According to r2SCAN, rhombohedral Au₂GeTe (#166) has a resistivity times mean free path along worst axis of 10.4 ×10⁻¹⁶ Ω m².
According to r2SCAN, orthorhombic Mg₆PtIn₃ (#58) has a resistivity times mean free path along worst axis of 21.1 ×10⁻¹⁶ Ω m².
According to r2SCAN, tetragonal Mg₂HfRh₄Sn (#123) has a resistivity times mean free path along worst axis of 25.4 ×10⁻¹⁶ Ω m².
At the r2SCAN level, tetragonal V₄Cr₃Fe (#123) shows a resistivity times mean free path along worst axis of 10.4 ×10⁻¹⁶ Ω m² and a spin polarisation of current of -42 %.